Calculated properties

1. Cr-Ir-Zn compound CrIr₂Zn (space group P4/mmm, No. 123): DFT (PBEsol) compression modulus 270 GPa
2. V-Cu-Al compound VCuAl (space group P4/nmm, No. 129), -1.5% biaxial strain in the (100) plane, other dimensions held: r2SCAN meta-GGA ⟨dNN⟩ 2.485 Å, shortest Al–X distance (X in the first shell) 2.516 Å, longest center-to-vertex distance in the Al coordination polyhedron 3.068 Å
3. P₂TeSe₈ (space group C2/m, No. 12): DFT-LDA D(E) averaged from about 0.4 eV below to about 0.4 eV above EF 0.219 states/eV per atom
4. wurtzite ZnTe (space group P6₃mc, No. 186): DFT (PBEsol) average electron effective mass 0.09 m₀; vs experiment: ZnTe (cubic (Td), F-43m): electron mass = 0.12 m_e (single crystal)
5. vanadium molybdenum silicide V₃Mo₃Si₂ (space group R32, No. 155): PET-MAD-S 1.6 (machine-learned potential) atomic volume 14 Å³/atom
6. AuCuBrI (space group P3m1, No. 156): HSE06 hybrid DFT ΔEf -0.3 eV per atom
7. chromium molybdenum phosphide CrMoP₂ (space group P3̄m1, No. 164): HSEsol calculated energy gap 0.0 eV
8. Al-Pt-Cu compound AlPt₂Cu₅ (space group C2/m, No. 12): PET-OMat-S (machine-learned potential) (remark: without LO-TO splitting) highest optical phonon frequency at Γ 309 cm^-1
9. Al2Si4S11 (space group P-1): rev-vdW-DF2 ΔEf -0.7 eV per atom
10. Au8In2Bi (space group P-1), -1.6% biaxial strain in the (100) plane: DFT (PBEsol) D(E) averaged from about 0.4 eV below to about 0.4 eV above EF 0.317 states/eV per atom, E(ε) − E(0) 3.059 meV/atom, mean in-plane stress σ∥ (positive = tensile) -1.457 GPa
11. Cu₄CoSi₂S₇ (space group C2, No. 5): MACE-MPA-0 (machine-learned potential) (remark: not the ground state) atomic volume 18 Å³/atom
12. Ge6SnSe8 (space group R-3): r2SCAN+rVV10 (remark: doubtful: two programs disagree under rev-vdW-DF2) average electron effective mass 0.68 m₀